DFT results

third transition state in the aqueous cleavage of the B-O bond of B(OH)2-OH by H2O2 (keeping its O-O bond), 3 further explicit waters, etchant at 1 mol/L, associative path; at this point: B-O breaks by B3LYP-D4/C-PCM → B–O distance to the leaving group 1.936 Å, unsigned wavenumber of the imaginary mode 220 1/cm
monoclinic ZrO2 in P21/c, Cl on O's site, on the 4e site with 3 Zr + 1 O neighbours at a mean 2.21 Å by DD-RSH-CAM → dNN(Cl–Zr) at q = +1 2.43 Å, Cl off-site displacement, q = +1 0.68 Å, dNN(Cl–Zr) at q = 0 2.40 Å, Cl off-site displacement, q = 0 0.85 Å, dNN(Cl–Zr) at q = -1 2.41 Å, Cl off-site displacement, q = -1 1.01 Å
oxygen interstitial (O_i) in low-density amorphous InGaZnO4, density 4.75 g/cc, at a site where it rests at charge 0 as a peroxide ion, with O bonded to Ga at 1.94 Å, Zn at 2.21 Å, and O bonded to Ga at 2.05 Å, In at 2.21 Å by r2SCAN meta-GGA (remark: a learned potential made the glass; not checked against measurements, and a related check on crystals missed; a single hole may be bound too weakly; one site in one model; includes a lasting rearrangement of the glass) → effective U parameter (correlation energy) -0.04 eV
F occupying the oxygen site in amorphous 5:1:3 In-Ga-Zn oxide, host O site with Zn/In/Zn/In neighbours originally at 1.99/2.08/2.12/2.19 Å by HSE06 (relaxed in HSE06) (remark: a learned potential made the glass; not checked against measurements; one site in one model; may include the glass's own relaxation) → (+1/−1) defect level below the bottom of the conduction band -0.74 eV
AlCpCl2 adsorbed on Al-terminated θ-CuAl2(001) by rev-vdW-DF2 → shortest Al-Al bond length at the adsorbate/surface interface 2.53 Å, d(Cl_ads–Al_surf), shortest 2.34 Å, maximum Al-C bond length within the adsorbate 2.35 Å, longest carbon-carbon bond length in the adsorbate 1.44 Å, maximum Al-Cl bond length within the adsorbate 2.52 Å
NH2/NH-terminated amorphous Si3N4 (4.3 NH2/nm², 4.3 NH/nm²), reaction N-H* + SiH3(NSi2H6) → N-SiH2(NSi2H6)* + H2, 1.16 nm² supercell by optB88-vdW//r2SCAN+rVV10 (remark: not checked against measurements; its edge-sharing tetrahedra may be unusually reactive; one patch of a glass that a learned potential made; the slab has a lower form) → reaction energy with the products still adsorbed, referenced to the separated reactants -1.18 eV, reaction energy from the separated reactants to the separated products -1.07 eV, desorption energy of the gaseous by-product 0.11 eV
Hf0.5Zr0.5O2 (polar orthorhombic, Pca2_1) co-doped with Ga on 6.25% and Sc on 6.25% of cation sites, with charge-compensating vacancies on 3.12% of the O sublattice, no applied stress, one quasirandom Hf14Zr14Ga2Sc2O62 supercell, single-domain homogeneous reversal, Pbcm-mediated, O crossing from one side of the cation planes to the other by DFT (PBEsol) (remark: the same calculation in r2SCAN+rVV10 missed its lab check; a more distorted form of the stress-free polar phase is lower; includes an atom's hop to another site; real films switch at far lower fields) → homogeneous-switching coercive field from the path's steepest slope, forward 14.7 MV/cm, Ec (intrinsic, max. path slope, backward) 17.7 MV/cm
isolated system of one neutral bromine atom and one neutral zirconium atom, zero of energy at infinitely separated atoms, lowest electronic state obtained by scalar-relativistic r2SCAN (remark: not checked against measurements; r2SCAN's free Zr atom has a configuration that isn't the lowest in CCSD(T)) → V(r = 1 Å) 180.6 eV, V(r = 1.1 Å) 120.7 eV, V(r = 1.2 Å) 80.88 eV, V(r = 1.3 Å) 53.73 eV, V(r = 1.4 Å) 34.99 eV, V(r = 1.5 Å) 22.11 eV
the reaction NH3* → NH2* + H* on Ru(0001) precovered with 1.3 chd per nm², 1.59 nm² cell, chd: 1,3-cyclohexadiene by harmonic transition-state theory on RPBE//rev-vdW-DF2 (remark: the search may have missed a lower arrangement of the layer) → 200 °C forward rate constant, log10(k/s⁻¹) 1.0, 300 °C forward rate constant, log10(k/s⁻¹) 3.1, 400 °C forward rate constant, log10(k/s⁻¹) 4.6, 300 °C reverse rate constant per site at unit coverages, log10(k/s⁻¹) 2.4
RuSi in Pm-3m, Ge on Ru's site by r2SCAN meta-GGA → ΔV_rel, 216-site supercell 6.8 Å³, shortest defect–Si distance 2.60 Å, Bader net charge of the germanium atom forming the defect -0.13 e
a-SiO2 with an OH site density of 4.1 sites/nm², reaction O-H* + MoO2Cl2 → O-MoO2Cl* + HCl at a full inhibitor layer of 1,2,4-triazole (bound by triazole + OH* → C2H2N3* + H2O; 3.4 per nm²), less one molecule per cell,, 1.45 nm² supercell by HSE06-D3(BJ)//r2SCAN+rVV10 (remark: not checked against measurements; one patch of a glass that a learned potential made; the slab has a lower form) → ETS − E(separated reactants) -0.19 eV, barrier height measured from the adsorbed state 0.91 eV, reaction energy from the separated reactants to the separated products 0.02 eV
Si0.5Ge0.5(100)-(2×1) slab with every dimer atom bonded to a single Cl, etch step (*Ge)(*GeCl)(*Si)SiCl → the surface without it + SiCl2(g) (SiCl2 leaving, with its neighbour's Cl), 1.22 nm² surface cell by r2SCAN+rVV10 (remark: one random arrangement of the alloy; the saddle covers only part of the step) → ΔZPE‡ -0.07 eV
layered hexagonal (held flat) AlN with Lu on 33.3% of the cation sites, clamped to the wurtzite phase's (0001) plane at +2% biaxial strain, one quasi-random Al32Lu16N48 cell by r2SCAN+rVV10 → cell volume normalised by the number of cation sites 22.63 Å³, ratio of the c to the a lattice parameter 1.356, average biaxial film stress σf (compressive negative) -12.7 GPa
bare Si(100) slab with p(2×2) dimer buckling, O atom (bonded to H and C) of intact adsorbed acetylacetone (enol), surface coverage 0.85 nm⁻² by r2SCAN+rVV10 (remark: at best metastable, as a reacted form is lower) → length of the O–H bond 0.97 Å, length of the O–C bond 1.45 Å, vertical offset Δz from the highest non-H atom of the pre-adsorption surface 1.8 Å
wurtzite-structure AlN with 8.33% of its cation sites occupied by Gd, (0001) film, -3% biaxial strain, Al44Gd4N48 SQS cell, homogeneous polarization switching via the h-BN-like structure by r2SCAN meta-GGA (remark: the same calculation in r2SCAN+rVV10 missed its lab check; real films switch at far lower fields) → homogeneous-switching coercive field from the path's steepest slope, forward 60.1 MV/cm, Ec (intrinsic, max. path slope, backward) 59.9 MV/cm
amorphous InGaZnO_x (In/Ga/Zn molar ratio 1/3/6), Ga atom (with a share of the trapped electrons; neighbours O at 1.87, 1.91 and 1.96 Å; nearest metal In at 2.73 Å; 4.15 Å from the defect) at interstitial H (charge -1; as a hydroxyl; nearest metals Ga at 2.4 Å, Zn at 2.6 Å, In at 2.7 Å, In at 2.7 Å and Zn at 3.0 Å) by r2SCAN meta-GGA (remark: a learned potential made the glass; metals trap two of the electrons, and in HSE06 such forms are almost never as stable as charge +1) → change in s-orbital occupation in the atomic sphere relative to the same atom in the defect-free structure 0.10